r2SCAN predicts that Nb6VRu (I4/mmm) has a states at the Fermi level per eV per atom of its element (Nb 4d) of 0.63, a states at the Fermi level per eV per atom of its element (V 3d) of 1.04 and a states at the Fermi level per eV per atom of its element (Ru 4d) of 0.28.
r2SCAN predicts that La5RhGa2 (Pbam) has a states at the Fermi level per eV per atom of its element (La 5d) of 0.90, a states at the Fermi level per eV per atom of its element (La 4f) of 0.099, a states at the Fermi level per eV per atom of its element (Rh 4d) of 0.18, a states at the Fermi level per eV per atom of its element (Ga 4s) of 0.014 and a states at the Fermi level per eV per atom of its element (Ga 4p) of 0.60.
r2SCAN gives Ca3Pt2Sn7 (Cmmm, no. 65) a states at the Fermi level per eV per atom of its element (Ca 3d) of 0.30, a states at the Fermi level per eV per atom of its element (Pt 5d) of 0.24, a states at the Fermi level per eV per atom of its element (Sn 5s) of 0.094 and a states at the Fermi level per eV per atom of its element (Sn 5p) of 0.41.
r2SCAN predicts that PdPt3B2 (Pm) has a states at the Fermi level per eV per atom of its element (Pd 4d) of 0.15, a states at the Fermi level per eV per atom of its element (Pt 5d) of 0.17 and a states at the Fermi level per eV per atom of its element (B 2p) of 0.17.
r2SCAN predicts that Ti3VC2As2 (P3m1, no. 156) has a states at the Fermi level per eV per atom of its element (Ti 3d) of 0.75, a states at the Fermi level per eV per atom of its element (V 3d) of 1.04, a states at the Fermi level per eV per atom of its element (C 2p) of 0.13, a states at the Fermi level per eV per atom of its element (As 4s) of 0.017 and a states at the Fermi level per eV per atom of its element (As 4p) of 0.50.
r2SCAN predicts that Sr2LaIr9 (R-3m) has a states at the Fermi level per eV per atom of its element (Sr 4d) of 0.16, a states at the Fermi level per eV per atom of its element (La 5d) of 0.24, a states at the Fermi level per eV per atom of its element (La 4f) of 0.077 and a states at the Fermi level per eV per atom of its element (Ir 5d) of 0.92.
r2SCAN predicts that LaNi4Rh (Cmmm, no. 65) has a states at the Fermi level per eV per atom of its element (La 5d) of 0.23, a states at the Fermi level per eV per atom of its element (La 4f) of 0.052, a states at the Fermi level per eV per atom of its element (Ni 3d) of 0.76 and a states at the Fermi level per eV per atom of its element (Rh 4d) of 0.73.
r2SCAN gives YAg8 (I4/mmm) a states at the Fermi level per eV per atom of its element (Y 4d) of 0.85 and a states at the Fermi level per eV per atom of its element (Ag 4d) of 0.040.
r2SCAN+rVV10 predicts that Ba2InGeTe5 (Cmc21, no. 36) has a states at the Fermi level per eV per atom of its element (Ba 5d) of 0.064, a states at the Fermi level per eV per atom of its element (In 5s) of 0.015, a states at the Fermi level per eV per atom of its element (In 5p) of 0.051, a states at the Fermi level per eV per atom of its element (Ge 4s) of 0.33, a states at the Fermi level per eV per atom of its element (Ge 4p) of 0.17 and a states at the Fermi level per eV per atom of its element (Te 5s) of 0.006.
r2SCAN predicts that Tc3P (I-42m) has a states at the Fermi level per eV per atom of its element (Tc 4d) of 0.78 and a states at the Fermi level per eV per atom of its element (P 3p) of 0.090.
r2SCAN predicts that TbNi5Ge3 (Pnma, no. 62) has a states at the Fermi level per eV per atom of its element (Tb 5d) of 0.52, a states at the Fermi level per eV per atom of its element (Ni 3d) of 0.48, a states at the Fermi level per eV per atom of its element (Ge 4s) of 0.021 and a states at the Fermi level per eV per atom of its element (Ge 4p) of 0.30.
r2SCAN gives Fe2Si (P4/mmm) a states at the Fermi level per eV per atom of its element (Fe 3d) of 0.63 and a states at the Fermi level per eV per atom of its element (Si 3p) of 0.077.
r2SCAN gives HfZr2C2 (Immm, no. 71) a states at the Fermi level per eV per atom of its element (Hf 5d) of 0.78, a states at the Fermi level per eV per atom of its element (Zr 4d) of 0.58 and a states at the Fermi level per eV per atom of its element (C 2p) of 0.092.
r2SCAN gives Mg4ZnIn4 (I4/mmm, no. 139) a states at the Fermi level per eV per atom of its element (Zn 3d) of 0.008, a states at the Fermi level per eV per atom of its element (In 5s) of 0.13 and a states at the Fermi level per eV per atom of its element (In 5p) of 0.44.
r2SCAN gives SrYIn2 (P4/mmm) a states at the Fermi level per eV per atom of its element (Sr 4d) of 0.39, a states at the Fermi level per eV per atom of its element (Y 4d) of 0.92, a states at the Fermi level per eV per atom of its element (In 5s) of 0.047 and a states at the Fermi level per eV per atom of its element (In 5p) of 0.40.
r2SCAN gives NiPtAu2 (R3m, no. 160) a states at the Fermi level per eV per atom of its element (Ni 3d) of 0.51, a states at the Fermi level per eV per atom of its element (Pt 5d) of 0.53 and a states at the Fermi level per eV per atom of its element (Au 5d) of 0.080.
r2SCAN predicts that Bi2AuO5 (P4/ncc, no. 130) has a states at the Fermi level per eV per atom of its element (Bi 6s) of 0.29, a states at the Fermi level per eV per atom of its element (Bi 6p) of 0.030, a states at the Fermi level per eV per atom of its element (Au 5d) of 0.30 and a states at the Fermi level per eV per atom of its element (O 2p) of 0.49.
r2SCAN gives NbRu4Sn3 (I4/mmm, no. 139) a states at the Fermi level per eV per atom of its element (Nb 4d) of 0.35, a states at the Fermi level per eV per atom of its element (Ru 4d) of 0.40, a states at the Fermi level per eV per atom of its element (Sn 5s) of 0.055 and a states at the Fermi level per eV per atom of its element (Sn 5p) of 0.10.
r2SCAN gives HfZrPd (P4/mmm, no. 123) a states at the Fermi level per eV per atom of its element (Hf 5d) of 0.57, a states at the Fermi level per eV per atom of its element (Zr 4d) of 0.63 and a states at the Fermi level per eV per atom of its element (Pd 4d) of 0.21.
r2SCAN predicts that Y2In3Si2 (C2/m, no. 12) has a states at the Fermi level per eV per atom of its element (Y 4d) of 0.41, a states at the Fermi level per eV per atom of its element (In 5s) of 0.057, a states at the Fermi level per eV per atom of its element (In 5p) of 0.16 and a states at the Fermi level per eV per atom of its element (Si 3p) of 0.14.
r2SCAN+rVV10 predicts that Bi2AsS (R-3m, no. 166) has a states at the Fermi level per eV per atom of its element (Bi 6s) of 0.009, a states at the Fermi level per eV per atom of its element (Bi 6p) of 0.70, a states at the Fermi level per eV per atom of its element (As 4s) of 0.077, a states at the Fermi level per eV per atom of its element (As 4p) of 0.098 and a states at the Fermi level per eV per atom of its element (S 3p) of 0.14.
r2SCAN gives Sc8NSe4S3 (R-3m, no. 166) a states at the Fermi level per eV per atom of its element (Sc 3d) of 0.77, a states at the Fermi level per eV per atom of its element (N 2p) of 0.037, a states at the Fermi level per eV per atom of its element (Se 4p) of 0.084 and a states at the Fermi level per eV per atom of its element (S 3p) of 0.036.
r2SCAN predicts that Ba2Pd5Sb (I4mm, no. 107) has a states at the Fermi level per eV per atom of its element (Ba 5d) of 0.18, a states at the Fermi level per eV per atom of its element (Pd 4d) of 0.40, a states at the Fermi level per eV per atom of its element (Sb 5s) of 0.011 and a states at the Fermi level per eV per atom of its element (Sb 5p) of 0.85.
r2SCAN gives TiCoRhGe (F-43m, no. 216) a states at the Fermi level per eV per atom of its element (Ti 3d) of 0.26, a states at the Fermi level per eV per atom of its element (Co 3d) of 0.059, a states at the Fermi level per eV per atom of its element (Rh 4d) of 0.11, a states at the Fermi level per eV per atom of its element (Ge 4s) of 0.003 and a states at the Fermi level per eV per atom of its element (Ge 4p) of 0.041.
r2SCAN gives YPtAl4 (Cmcm, no. 63) a states at the Fermi level per eV per atom of its element (Y 4d) of 0.55, a states at the Fermi level per eV per atom of its element (Pt 5d) of 0.14 and a states at the Fermi level per eV per atom of its element (Al 3p) of 0.22.
r2SCAN gives Pt2AgIn4 (R-3m, no. 166) a states at the Fermi level per eV per atom of its element (Pt 5d) of 0.21, a states at the Fermi level per eV per atom of its element (Ag 4d) of 0.046, a states at the Fermi level per eV per atom of its element (In 5s) of 0.085 and a states at the Fermi level per eV per atom of its element (In 5p) of 0.41.
r2SCAN gives Mg4Zn (I4/m, no. 87) a states at the Fermi level per eV per atom of its element (Zn 3d) of 0.005.
r2SCAN gives Hf3Co2Ga4 (P-6) a states at the Fermi level per eV per atom of its element (Hf 5d) of 0.40, a states at the Fermi level per eV per atom of its element (Co 3d) of 0.49, a states at the Fermi level per eV per atom of its element (Ga 4s) of 0.010 and a states at the Fermi level per eV per atom of its element (Ga 4p) of 0.20.
r2SCAN gives Ba3Pd2Al9 (Immm, no. 71) a states at the Fermi level per eV per atom of its element (Ba 5d) of 0.58, a states at the Fermi level per eV per atom of its element (Pd 4d) of 0.19 and a states at the Fermi level per eV per atom of its element (Al 3p) of 0.32.
r2SCAN gives Co2Si3P (P-4m2) a states at the Fermi level per eV per atom of its element (Co 3d) of 0.30, a states at the Fermi level per eV per atom of its element (Si 3p) of 0.13 and a states at the Fermi level per eV per atom of its element (P 3p) of 0.12.
r2SCAN predicts that Sc4SbPSe2 (P2/m, no. 10) has a states at the Fermi level per eV per atom of its element (Sc 3d) of 0.79, a states at the Fermi level per eV per atom of its element (Sb 5s) of 0.004, a states at the Fermi level per eV per atom of its element (Sb 5p) of 0.098, a states at the Fermi level per eV per atom of its element (P 3p) of 0.052 and a states at the Fermi level per eV per atom of its element (Se 4p) of 0.072.
r2SCAN gives La2Zn4AlGe3 (P-4m2, no. 115) a states at the Fermi level per eV per atom of its element (La 5d) of 0.49, a states at the Fermi level per eV per atom of its element (La 4f) of 0.11, a states at the Fermi level per eV per atom of its element (Zn 3d) of 0.008, a states at the Fermi level per eV per atom of its element (Al 3p) of 0.27, a states at the Fermi level per eV per atom of its element (Ge 4s) of 0.047 and a states at the Fermi level per eV per atom of its element (Ge 4p) of 0.12.